First-principles data

compound & symmetry & method & intraband plasma frequency [eV] & root mean square (RMS) electron velocity on the Fermi surface [×10⁵ m/s] & λ × ρ$_0$ [×10⁻¹⁶ Ω m²] & minimum plasma energy ħω_p [eV] & maximum plasma frequency [eV] & resistivity scaling figure of merit ρλ for the best axis [×10⁻¹⁶ Ω m²] \\
\hline
Mg$_3$AgAu$_6$ & No. 11 & r2SCAN & 5.98 & 9.49 & 13.9 & 5.02 & 7.25 & 9.87 \\
Y2Ge9 & Pmmn & r2SCAN & 3.98 & 6.55 & 21.9 & 1.97 & 5.20 & 13.3 \\
Ce$_2$NiO$_2$Se$_2$ & No. 115 & r2SCAN & 1.07 & 1.00 & 51.4 & 0.64 & 1.23 & 39.6 \\
ThHfCo$_2$H$_6$ & No. 166 & r2SCAN & 2.31 & 5.36 & 50.6 & 2.09 & 2.42 & 46.6 \\
V$_4$W$_2$Al$_3$C$_3$ & No. 15 & r2SCAN & 3.91 & 4.13 & 13.9 & 2.43 & 4.48 & 10.9 \\
SrAu$_2$Al & No. 62 & r2SCAN & 3.42 & 5.80 & 26.1 & 2.37 & 4.37 & 17.1 \\
YAu3Ga & Pnma & r2SCAN & 4.20 & 5.89 & 17.5 & 3.82 & 4.55 & 14.8 \\
Y$_5$Rh$_6$Zn & No. 71 & r2SCAN & 3.60 & 5.93 & 24.4 & 3.22 & 3.94 & 22.1 \\
ScHf$_2$Co$_3$ & No. 164 & r2SCAN & 4.22 & 5.22 & 15.0 & 4.01 & 4.33 & 14.3 \\
Ba$_2$Cu$_2$Al & No. 166 & r2SCAN+rVV10 & 3.73 & 5.68 & 22.1 & 2.25 & 4.28 & 17.8 \\
Zr2CoNi & P-1 & r2SCAN & 3.72 & 3.20 & 12.4 & 3.43 & 3.89 & 11.4 \\
Tl$_6$RuO$_6$ & No. 148 & r2SCAN & 1.32 & 2.68 & 77.7 & 1.32 & 1.34 & 77.7 \\